Computed values

HSE06 run on HgSe [Pnma, #62] finished: calculated direct band gap = 2.13 eV [observed: HgSe (F-43m): band gap = 0.0 eV (zero-gap material)]
r2SCAN+rVV10 run on BaGeO₂ [Pnma, #62] finished: magnetization M = 0.00 μ_B/atom
r²SCAN run on (20-21)-oriented ScIn₃S₆ surface [P-31c, #163] finished: surface formation energy = 0.34 J/m²
Boltzmann equation in r2SCAN+U run on K₄Cu₃O₂(BO₃) [Pmmn, #59], temperature: 300 finished: r2SCAN+U BTE mode-averaged phonon linewidth normalized by frequency at 300 K = 8.33 %
r2SCAN+U run on Cu2FeAlO4 [P-3m1] finished: magnetization M = 0.00 μ_B/atom
r²SCAN run on Na₁₂Sr₄Cd₄GeTe₁₂ [I23, #197] finished: E_f = -1.06 eV per atom
r²SCAN run on InMoN₂ [P3m1, #156] finished: ρ = 7.55 g/cm^3, E_coh = 4.67 eV per atom, DOS at the Fermi level = 0.30 per eV per atom
HSEsol run on RbCuMg₃Te₄ [C2/m, #12] finished: calculated bandgap energy = 2.72 eV